DFT results

Formula & Symmetry & Functional & Result \\
\hline
RhAgCs$_{2}$Cl$_{6}$ & Fm$\bar{3}$m & r2SCAN+rVV10 & density 4.45 g/cm³; energy above competing phases -14 meV/atom; cohesive energy 3.36 eV/atom \\
Cs2NbOCl5 & I4mm & r2SCAN+rVV10 & largest Brillouin figure n⁷p²/ρv 585.5 10⁻⁹ m² s/kg; change of the mean refractive index with pressure 48.44 10⁻³ per GPa; largest stress-optic coefficient 23.4 per TPa; largest acousto-optic figure of merit for longitudinal sound 64.05 10⁻¹⁵ s³/kg \\
ThTlCsCl$_{6}$ & F$\bar{4}$3m & HSE06 & computed least direct gap 5.52 eV \\
ScCu4Sn & F-43m & r2SCAN & share of sunlight that a flat surface absorbs 36 %; plasmonic quality −ε1/ε2 at 555 nm 0.66; reflectance at 555 nm 70 %; transmittance of daylight through a film 10 nm thick 17 %; contrast of the reflectance between polarisations at 555 nm 0 points; ratio of the second-greatest to the greatest of the three principal plasma energies 1 \\